Pd6In2B (P4/mmm)
functional: r²SCAN
magnetic moment: 0.00 μB per atom

La3DyC8 (P4/mmm)
functional: r²SCAN
remark: 4f moments left out
magnetic moment: 0.00 μB per atom

Na7Pd2As (C2/m)
functional: r²SCAN
magnetic moment: 0.00 μB per atom

BaNi2Sb2 (I4/mmm)
functional: r2SCAN+rVV10
magnetic moment: 0.00 μB per atom

LiTaOF4 (P4/n)
functional: r²SCAN
magnetic moment: 0.00 μB per atom

Tl3MoO4(HTeO3)·2H2O (P-1)
functional: r2SCAN+rVV10
magnetic moment: 0.00 μB per atom

TiB (Pnma)
functional: r²SCAN
magnetic moment: 0.00 μB per atom

RbLiCl2 (P4/nmm)
functional: r2SCAN+rVV10
magnetic moment: 0.00 μB per atom

Ba4Sb3 (I-43d)
functional: r2SCAN+rVV10
magnetic moment: 0.00 μB per atom

Ca3ScO3N (P4/mmm)
functional: r²SCAN
magnetic moment: 0.00 μB per atom

Na2Nb4O11 (P1)
functional: r²SCAN
magnetic moment: 0.00 μB per atom

Pb2OF2 (P42/mcm)
functional: r²SCAN
magnetic moment: 0.00 μB per atom

Hg2HPO4 (C2)
functional: vdW-DF3-opt2
magnetic moment: 0.00 μB per atom

Ba3Nb10O20 (P2/m)
functional: r²SCAN
magnetic moment: 0.00 μB per atom

Y2MgGe2 (P4/mbm)
functional: GGA-PBE
magnetic moment: 0.00 μB per atom

KCuO (Cmcm)
functional: rev-vdW-DF2
magnetic moment: 0.00 μB per atom

CaCo2Si2 (I4/mmm)
functional: GGA-PBEsol
magnetic moment: 0.00 μB per atom

Y3Hg5 (P-62m)
functional: r2SCAN+rVV10
magnetic moment: 0.00 μB per atom

NaTl2GaF6 (Fm-3m)
functional: r²SCAN
magnetic moment: 0.00 μB per atom

Y4P3 (Pm-3m)
functional: r²SCAN
magnetic moment: 0.00 μB per atom

Mg2Cd (I4/mmm)
functional: r²SCAN
magnetic moment: 0.00 μB per atom

PbCO3 (R3m)
functional: r²SCAN
magnetic moment: 0.00 μB per atom

MgGeO3 (Pbca)
functional: r²SCAN
magnetic moment: 0.00 μB per atom

Sn2SeS (R3m)
functional: r²SCAN
magnetic moment: 0.00 μB per atom

ThSnS (I4/mmm)
functional: r²SCAN
magnetic moment: 0.00 μB per atom

LiNiN (P4/mmm)
functional: r2SCAN+rVV10
magnetic moment: 0.00 μB per atom

ZrSe3 (P21/m)
functional: r2SCAN+rVV10
magnetic moment: 0.00 μB per atom

B1 ScSb
functional: r²SCAN
magnetic moment: 0.00 μB per atom

MgNiB (Pnma)
functional: GGA-PBEsol
magnetic moment: 0.00 μB per atom

KScTe2 (P3m1)
functional: r2SCAN+rVV10
magnetic moment: 0.00 μB per atom

rock salt InP (Fm-3m)
functional: r²SCAN
magnetic moment: 0.00 μB per atom

Li2InGa (F-43m)
functional: r²SCAN
magnetic moment: 0.00 μB per atom